Calculated properties

Crystal & Case & Method & Surface-normal KE of MoF at 15.51 fs [eV] & Surface-normal KE of MoF at 32.62 fs [eV] & Surface-normal KE of MoF at 51.42 fs [eV] & Surface-normal KE of MoF at 73.06 fs [eV] & Surface-normal KE of MoF at 102.48 fs [eV] & Surface-normal KE of MoF at 134.8 fs [eV] \\
\hline
initially clean Mo(100) with 7.6 F atoms added per nm² & recoil ejection of MoF from the surface, recoil of 7.767 eV along the outward normal given to the entire MoF group with the ligands it shares with neighbours, 8 Mo–Mo and 1 F–Mo surface bonds, Mo 1.60 Å beneath the top atom, cell area 0.79 nm², 0 K, one trajectory & r²SCAN molecular dynamics & 6.25 & 4.58 & 3.39 & 2.46 & 1.64 & 1.11 \\